First-principles data

formula; space group; functional; remark; result
KBa2IrO4; I4/mmm, tetragonal; r2SCAN meta-GGA; -; volume 17.8 Å³ per atom
Cs2Sr2NpS6; C2/m, monoclinic; r2SCAN+rVV10; -; "nearest neighbours (Np–S) 2.56 Å; nearest neighbours (Sr–S) 2.96 Å; nearest neighbours (Cs–S) 3.46 Å"
Cs3Mg2PuCl9; P-3m1, trigonal; r2SCAN+rVV10; -; site moments (Pu) 5.41 μB
BaZnAlSi2; I-4m2; r2SCAN meta-GGA; -; "shear modulus 29.6 GPa; Young's modulus 77.0 GPa; Poisson ratio 0.30; density 4.54 g/cm³; hydrostatic bulk modulus 64.6 GPa; universal anisotropy index 3.6"
RbLiZnBr4; P2_1/m, monoclinic; HSE06 hybrid DFT; -; calculated band gap 4.75 eV
ThReB4; Cmmm; r2SCAN meta-GGA; -; "electrons per atom (filled shells, Th 6d) 2.5; band centre from the Fermi level (filled shells, Th 6d) -4.33 eV; electrons per atom (filled shells, Th 5f) 0.7; band centre from the Fermi level (filled shells, Th 5f) -2.42 eV; electrons per atom (filled shells, Re 5d) 5.7; band centre from the Fermi level (filled shells, Re 5d) -3.14 eV"
Au2Zn5; C2/c; r2SCAN meta-GGA; -; "colour CIELAB (L*) 88; colour CIELAB (a*) 3; colour CIELAB (b*) 4; colour CIELAB (C*) 5"
CaAl2SiO6; C2/c, monoclinic; r2SCAN meta-GGA; -; "electron mass (at 16° from the normal to the ab plane) 0.50 m_e; electron mass (across that direction) 0.48 m_e"
PbAtF; P4/nmm, tetragonal; r2SCAN + spin-orbit coupling; -; "valence spin splitting 0.00 meV; valence spin splitting coefficient α 0.00 eV Å; conduction spin splitting 0.00 meV; conduction spin splitting coefficient α 0.00 eV Å"
phthalimide potassium salt (C8H4KNO2); P2_1/c, monoclinic; r2SCAN+rVV10 shifted to the HSE06 gap; -; "refractive index at 589 nm (at 22° from a) 1.58; refractive index at 589 nm (along b) 1.93; refractive index at 589 nm (at 38° from c) 2.06"
CoPd2Sn6; P2_1/c, monoclinic; r2SCAN meta-GGA; -; volume 21.2 Å³ per atom
La2MgIn2; C2/m, monoclinic; r2SCAN meta-GGA; metallic, and in good metals electrons carry most of the heat; "bulk over shear modulus 1.77; longitudinal sound speed 3.82 km/s; transverse sound speed 2.17 km/s; mean sound speed 2.41 km/s; Debye temperature 230 K; minimum lattice thermal conductivity 0.47 W/(m K)"